compound	symmetry	method	result
Cs9(CN)2I7	Immm	HSE06	theoretical band gap 5.07 eV
NiAlS2	#24	r2SCAN	magnetic moment per atom 0.25 μB per atom
K2Ba2Cu5Ti5F36	#2	r2SCAN+U	largest atomic magnetic moment 0.77 Bohr magnetons; magnetization 0.01 T; energy advantage of parallel spin alignment over the best alternative arrangement -24.6 meV per magnetic atom
FeGeTe3	#160	r2SCAN+rVV10	largest atomic magnetic moment 2.75 Bohr magnetons; magnetization 0.00 T; absolute DOS spin polarization at EF 0.00 %; energy advantage of parallel spin alignment over the best alternative arrangement -68 meV per magnetic atom